Computed values

compound; space group; case; functional; remark; result; measured
AuIn4 intermetallic; Ccce, No. 68; (0 0 1) surface plane, 12.8 Å thick film; GGA-PBEsol; -; electronic density of states near the Fermi level (within about 0.2 eV) 0.456 states/eV per atom; -
yttrium scandium aluminum nitride YScAl4N6; Cm, No. 8; -; GGA-PBEsol; -; hole conductivity effective mass (directional harmonic mean) 1.479 m_0; -
AlBSbP; I212121; -; MACE-MPA-0 (machine-learned potential); -; "arithmetic mean of the Voigt and Reuss shear moduli 30.07 GPa; modulus of elasticity (Hill average) 80.08 GPa; max. Γ phonon freq. (computed cell) 452.6 cm⁻¹; enthalpy of mixing ΔH_mix from the P-4m2 end members AlBSb2 and AlBP2 13.41 meV atom⁻¹; VRH Poisson's ratio 0.332; Vickers hardness (empirical model) 4.541 GPa"; -
β-CsCl; -; (0 0 1) surface plane, 13.8 Å thick film; GGA-PBEsol; -; IP 5.8 eV; CsCl (Pm-3m): ionisation energy 7.71 eV (photoelectric threshold)
InBAs2; R3m, No. 160; (11-20) surface plane, 5.7 Å thick film; revPBE+D3(BJ); -; surface formation energy 0.5 J/m^2; -
CdZnSiO4; I212121, No. 24; neutral vacancy on the Cd sublattice, supercell of 28 atoms; r2SCAN+rVV10; -; "net spin magnetic moment per cell 2 μ_B; maximum site-projected spin moment 0.221 μ_B"; -
gallium aluminum oxide GaAlO3; -; (100)-oriented slab, ~12 Å thick, indexed on the ordered crystal's axes; r²SCAN; -; computed smallest valence-to-conduction band gap at the same k-point 3.626 eV; -
hafnium tantalum carbide Hf6TaC7; C2/m, No. 12; B dopant on a C site (site 3 of 4), doped with 14.3% boron; MS2; -; electronic density of states near the Fermi level (within about 0.4 eV) 0.167 states/eV per atom; -
Cd2ZnSTe2; Cm, No. 8; (0 1 0) surface plane, 4.4 Å thick film; PBE0@PBE; -; computed band gap 3.7 eV; -
Ca3Au intermetallic; Pnma, No. 62; (0 1 0) surface plane, 9.7 Å thick film; r²SCAN; -; electron work function 2.7 eV; -
InAuNiSn intermetallic; P3m1, No. 156; (11-20) surface plane, 4.2 Å thick film; GGA-PBE; doubtful; electronic density of states near the Fermi level (within about 0.2 eV) 0.558 states/eV per atom; -
MgZnNF; P-6m2, No. 187; (11-20) surface plane, 3.5 Å thick film; HSEsol; -; electron affinity (EA) 2.5 eV; -
CoPtAgAl intermetallic; F-43m, No. 216; (1 1 0) surface plane, 4.3 Å thick film; GGA-PBEsol; -; electron work function 4.7 eV; -
tungsten molybdenum carbide WMo2C3; Cm, No. 8; (0 1 0) surface plane, 5.8 Å thick film; r²SCAN; -; surface formation energy 3.7 J/m^2; -
barium manganese cobalt oxide Ba2MnCoO6; P-3m1, No. 164; -; LAK; doubtful: it includes the strain energy of another functional's geometry; enthalpy of formation -2.3 eV/atom; -
barium hydride BaH2; Pnma, No. 62; (0 1 0) surface plane, 4.1 Å thick film; GGA-PBE; -; IP 4.1 eV; -
3C-GaP; -; (1 1 0) surface plane, 3.9 Å thick film; GGA-PBEsol; -; surface formation energy 0.7 J/m^2; surface energy 1.9 J/m² (zinc-blende, (110) face)
TiGeAs2O; P21, No. 4; -; RPBE; doubtful: it includes the strain energy of another functional's geometry; enthalpy of mixing ΔH_mix from the Cmc21 end members Ge2As2O and Ti2As2O 93.61 meV atom⁻¹; -
tsumoite (BiTe); -; S dopant on a Te site (site 3 of 3), substituted fraction x = 1/18; r²SCAN; doubtful: it includes the strain energy of another functional's geometry; substitution energy 0.0 eV; -
YScN2; P4/mmm; -; MACE-MPA-0 (machine-learned potential); -; atomic volume 13 Å^3/atom; -
Ti2SiTe6; C2/m; (010) surface, 7.3 Å film; GGA-PBE; -; surface formation energy 0.3 J/m^2; -
LaRuSi3; I4mm; (100) surface, 4.3 Å film; GGA-PBE; -; electron work function 4.1 eV; -
zinc-blende GaN; F-43m; (110) surface, 11.1 Å film; LDA; -; electron affinity (EA) 4.5 eV; GaN (P63mc): electron affinity 4.1 eV
Zr4CoAu intermetallic; I422, No. 97; (1 0 0) surface plane, 6.7 Å thick film; MACE-MPA-0 (machine-learned potential); -; surface formation energy 1.6 J/m^2; -
HfTiC2; P4/mmm; (110) surface, 8.9 Å film; GGA-PBEsol; -; "mean nearest-neighbour (NN) spacing 2.175 Å; separation of the film's two opposite outermost atomic planes 6.828 Å; minimum distance between any two atoms 2.073 Å"; -
PtPdSi2; Pmn21; neutral O interstitial, 32-atom cell, from the pure elements; GGA-PBE; doubtful: it includes the strain energy of another functional's geometry; E_form 0.2 eV; -
Cd2SSe; P4/mmm; (110) surface, 5.5 Å film; revPBE; -; computed smallest valence-to-conduction band gap at the same k-point 1.679 eV; -
Fe6As2P; P-6, No. 174; -; revPBE; doubtful: it includes the strain energy of another functional's geometry; enthalpy of formation -0.1 eV/atom; -
SnSiGe2; Pm, No. 6; neutral Si self-interstitial, 24-atom cell, chemical potentials of the pure elements; GGA-PBEsol; doubtful: it includes the strain energy of another functional's geometry; E_form 2.5 eV; -
C15 TaV2; Fd-3m; neutral V vacancy, 24-atom cell; r²SCAN; -; "average nearest-neighbor outward relaxation at the defect site -0.141 Å; largest host-atom relaxation distance 0.163 Å"; -
WMoSe2Te2; P3m1, No. 156; As dopant on a Se site (next to 3 W), doped with 25% arsenic; LDA; doubtful; "net spin magnetic moment per cell 0.464 μ_B; maximum site-projected spin moment 0.185 μ_B"; -
CoAgAl intermetallic; P3m1, No. 156; (11-20) surface plane, 4.2 Å thick film; EAM (force field); -; surface formation energy 1.4 J/m^2; -